{"compound": "Ti-Nb-Bi compound Ti2NbBi", "space_group": "No. 123", "method": "r2SCAN meta-GGA", "Im ε_inter at ħω = 3 eV": 19, "Im ε_inter at ħω = 5 eV": 11}
{"compound": "Y4In2CN", "space_group": "P-3m1", "method": "r2SCAN meta-GGA", "Im ε_inter at ħω = 3 eV": 5.5, "Im ε_inter at ħω = 5 eV": 7.7}
{"compound": "Ti-Nb-Zn compound TiNb2Zn", "space_group": "No. 99", "method": "r2SCAN meta-GGA", "Im ε_inter at ħω = 3 eV": 17, "Im ε_inter at ħω = 5 eV": 11}
{"compound": "Ca-Mg compound Ca3Mg2", "space_group": "No. 127", "method": "r2SCAN meta-GGA", "Im ε_inter at ħω = 3 eV": 1.9, "Im ε_inter at ħω = 5 eV": 3.2}
{"compound": "V-Re compound VRe", "space_group": "No. 221", "method": "r2SCAN meta-GGA", "Im ε_inter at ħω = 3 eV": 23, "Im ε_inter at ħω = 5 eV": 16}
{"compound": "ScZrAg", "space_group": "C2/m", "method": "r2SCAN meta-GGA", "Im ε_inter at ħω = 0.5 eV": 59, "Im ε_inter at ħω = 0.75 eV": 50, "Im ε_inter at ħω = 1 eV": 43, "Im ε_inter at ħω = 1.25 eV": 36, "Im ε_inter at ħω = 1.5 eV": 33, "Im ε_inter at ħω = 2 eV": 22}
{"compound": "erbium copper germanide (Er2CuGe6)", "space_group": "No. 38", "method": "r2SCAN meta-GGA", "Im ε_inter at ħω = 3 eV": 16, "Im ε_inter at ħω = 5 eV": 8.6}
{"compound": "Y2Zn3Ga5", "space_group": "Ibam", "method": "r2SCAN meta-GGA", "Im ε_inter at ħω = 3 eV": 20, "Im ε_inter at ħω = 5 eV": 7.6}
{"compound": "Rh-Ir-Zn compound Rh2IrZn5", "space_group": "No. 139", "method": "r2SCAN meta-GGA", "Im ε_inter at ħω = 0.5 eV": 64, "Im ε_inter at ħω = 0.75 eV": 56, "Im ε_inter at ħω = 1 eV": 45, "Im ε_inter at ħω = 1.25 eV": 29, "Im ε_inter at ħω = 1.5 eV": 20, "Im ε_inter at ħω = 2 eV": 21}
{"compound": "scandium iridium phosphide (Sc3Ir7P4)", "space_group": "No. 12", "method": "r2SCAN meta-GGA", "Im ε_inter at ħω = 0.5 eV": 36, "Im ε_inter at ħω = 0.75 eV": 24, "Im ε_inter at ħω = 1 eV": 20, "Im ε_inter at ħω = 1.25 eV": 21, "Im ε_inter at ħω = 1.5 eV": 22, "Im ε_inter at ħω = 2 eV": 21}
{"compound": "ytterbium palladium antimonide (YbPdSb)", "space_group": "No. 62", "method": "r2SCAN meta-GGA", "Im ε_inter at ħω = 3 eV": 12, "Im ε_inter at ħω = 5 eV": 7.7}
{"compound": "Rh2GdB2C", "space_group": "No. 139", "method": "r2SCAN meta-GGA", "Im ε_inter at ħω = 0.5 eV": 25, "Im ε_inter at ħω = 0.75 eV": 24, "Im ε_inter at ħω = 1 eV": 22, "Im ε_inter at ħω = 1.25 eV": 23, "Im ε_inter at ħω = 1.5 eV": 20, "Im ε_inter at ħω = 2 eV": 18}
{"compound": "Nb-Fe-Ni-Al compound NbFeNiAl", "space_group": "No. 216", "method": "r2SCAN meta-GGA", "Im ε_inter at ħω = 0.5 eV": 2.9, "Im ε_inter at ħω = 0.75 eV": 19, "Im ε_inter at ħω = 1 eV": 27, "Im ε_inter at ħω = 1.25 eV": 40, "Im ε_inter at ħω = 1.5 eV": 33, "Im ε_inter at ħω = 2 eV": 24}
{"compound": "Hf-Zr-Rh compound HfZr2Rh5", "space_group": "No. 55", "method": "r2SCAN meta-GGA", "Im ε_inter at ħω = 3 eV": 20, "Im ε_inter at ħω = 5 eV": 14}
{"compound": "Dy-Ni-Ga compound DyNiGa", "space_group": "No. 62", "method": "r2SCAN meta-GGA", "Im ε_inter at ħω = 0.5 eV": 82, "Im ε_inter at ħω = 0.75 eV": 62, "Im ε_inter at ħω = 1 eV": 39, "Im ε_inter at ħω = 1.25 eV": 23, "Im ε_inter at ħω = 1.5 eV": 20, "Im ε_inter at ħω = 2 eV": 19}
{"compound": "barium iridium zinc boride (BaIr2Zn2B)", "space_group": "No. 123", "method": "r2SCAN meta-GGA", "Im ε_inter at ħω = 0.5 eV": 1.9, "Im ε_inter at ħω = 0.75 eV": 4.7, "Im ε_inter at ħω = 1 eV": 5.2, "Im ε_inter at ħω = 1.25 eV": 10, "Im ε_inter at ħω = 1.5 eV": 19, "Im ε_inter at ħω = 2 eV": 13}